WC gives Cs4BeBi2 [R-3m] a mean atomic volume of 50.6 Å3/atom.
PET-OMAD-S (machine-learned potential) gives lithium niobate-type ZnGeO₃ (uniaxial strain ε = -1% along [11-20]) a mean atomic volume of 9.5 Å3/atom.